Calculated properties

(100)-oriented monoclinic Zn₄MgO₅ surface in C2/m, No. 12, 8.7 Å thick film by LDA => E_vac − E_F 5.05 eV
Ti3MoN2 in Imm2, (100) surface, 6.2 Å film by r2SCAN => E_vac − E_F 3.65 eV
(010)-oriented orthorhombic AlInN₂ surface in Pmn2₁, No. 31, 5.9 Å thick film by LDA => E_vac − E_F 5.10 eV
Sn₂Pt, (111)-oriented slab, thickness ~11 Å, Ag replacing the outermost Sn atoms by PBE => E_vac − E_F 4.32 eV
NiAs-type CrSe in P63/mmc, (10-10) surface, 9.8 Å film by PBE (remark: not the ground state) => E_vac − E_F 4.59 eV
HfSiC2, (11-20) film, about 10 Å thick (on the ordered crystal's own axes), with Ta for the outermost Hf by PBEsol => E_vac − E_F 3.90 eV
TaN in P-62m, (10-11) surface, 7.3 Å film by PBEsol => E_vac − E_F 4.16 eV; vs experiment: TaN (phase not stated): work function = 4.3 eV (film, approximate, gate metal)
(001)-oriented monoclinic NiPtV surface in C2/c, No. 15, 4.3 Å thick film by PBEsol => E_vac − E_F 4.98 eV
(001)-oriented orthorhombic MoW₂Si₆ surface in C222, No. 21, 19.8 Å thick film by r2SCAN => E_vac − E_F 4.20 eV
In, (001)-oriented slab, thickness ~13 Å, Zn replacing the outermost In atoms by PBE => E_vac − E_F 3.85 eV
PdPtGeSi in Pmn21, (100) surface, 7.1 Å film by PBEsol => E_vac − E_F 4.77 eV
NiSb2 in Pnnm, (010) surface, 12.7 Å film by r2SCAN => E_vac − E_F 4.65 eV
InBi₂SbTe₆, substitutional Pb impurity at the Bi site (PbBi) (site 2 of 2) in a sheet, substitution level 1/4 by PBE (remark: doubtful) => E_vac − E_F 5.24 eV
PbTh, (112̄0)-oriented slab, thickness ~9 Å, In replacing the outermost Pb atoms by r2SCAN => E_vac − E_F 3.17 eV
(101)-oriented tetragonal InCr₂ surface in I4/mmm, No. 139, 8.6 Å thick film by PBEsol => E_vac − E_F 3.77 eV
(110)-oriented tetragonal TiHfN₂ surface in P4/mmm, No. 123, 8.8 Å thick film by RPBE => E_vac − E_F 2.15 eV
L12 ScIr3 in Pm-3m, (111) surface, 9.0 Å film by PBE => E_vac − E_F 4.26 eV
CuTe, P substituting for Te in a sheet, 25% P by LDA (remark: doubtful) => E_vac − E_F 4.63 eV
(100)-oriented tetragonal FeMnCaP₂ surface in I4̄m2, No. 119, 3.8 Å thick film by PBE (remark: doubtful) => E_vac − E_F 3.55 eV
(100)-oriented tetragonal CuZrTa surface in I4mm, No. 107, 8.6 Å thick film by r2SCAN+SOC => E_vac − E_F 3.83 eV
(112̄0)-oriented rhombohedral TiHfC₂ surface in R3̄m, No. 166, 4.8 Å thick film by PBE => E_vac − E_F 3.78 eV
fluorite-type Al2Cu in Fm-3m, (110) surface, 10.1 Å film by rev-vdW-DF2 => E_vac − E_F 4.65 eV
(112̄0)-oriented rhombohedral AlMg₄Sb surface in R3̄m, No. 166, 7.0 Å thick film by PBEsol => E_vac − E_F 3.94 eV
AuGe₂, (311)-oriented slab, thickness ~8 Å, Al replacing the outermost Ge atoms by PBE => E_vac − E_F 4.25 eV